Simulation summary

HSE06 gives Al on Si's site with added H near the interface of nitrided SiO2 on the polar faces of 4H-SiC (0.5 Å into 4H-SiC from interface 1, Si face (0001) of 4H-SiC against nitrided SiO2) (remark: one site in one model; shallow levels aren't counted; its depth differs with its charge) an equilibrium charge state for EF = E_VBM of 4H-SiC of 0.00 e and a defect charge state with the Fermi level at the conduction band edge of 4H-SiC of -2 e.

r²SCAN predicts that an interstitial O defect in the near-interface region of an Al2O3/4H-SiC(0001) stack (0.4 Å into the amorphous Al2O3 from interface 2, the C face, (000-1), of 4H-SiC against Al2O3, bonded to 3 Si at charge +2, bonded to 2 Al + 1 C at charge -2) (remark: one site in one model; shallow levels aren't counted; includes a wider rearrangement of the stack; the defect moves or rebonds away from this site; its depth differs with its charge) has an equilibrium charge state for EF = E_VBM of 4H-SiC of 2 e and a defect charge state with the Fermi level at the conduction band edge of 4H-SiC of -2 e.